* silicon carbide (space group P63/mmc): WC (remark: doubtful: it includes the strain energy of another functional's geometry) energy relative to the P3m1 structure 745.0 meV/atom
* Ga2AsBi (space group P-4m2): MACE-MPA-0 (machine-learned potential) energy relative to the P3m1 structure -26.94 meV/atom
* 4H-zinc sulfide: MACE-MPA-0+D3(BJ) (machine-learned potential) energy relative to the P3m1 structure 1.86 meV/atom
* ordered CdSe0.5Te0.5 (space group P-4m2): LDA (remark: doubtful: it includes the strain energy of another functional's geometry) energy relative to the P3m1 structure -7.07 meV/atom